{"formula": "amorphous Zn2SiO4", "case": "reaction Zn-O + H2 → Zn-H + H-O of one molecule with one Zn-O bond, at one 3.36 Å bond picked for a low transition state, with the attacked Zn bonded to 3 O, and the leaving O to 1 Si and 2 Zn at angles of 65°, 113° and 139° to the bond", "xc": "r2SCAN+rVV10", "remark": "this method missed its lab check on reaction energies; a learned potential made the glass; other bonds change too; the search is unsure in glasses with a metal; reducing the cations instead may be far more favourable; the attacked bond doesn't fully break; counted from a lower form of the glass", "ΔEr with respect to the isolated gas molecule and the empty glass host (exothermic if < 0) [eV]": -0.57}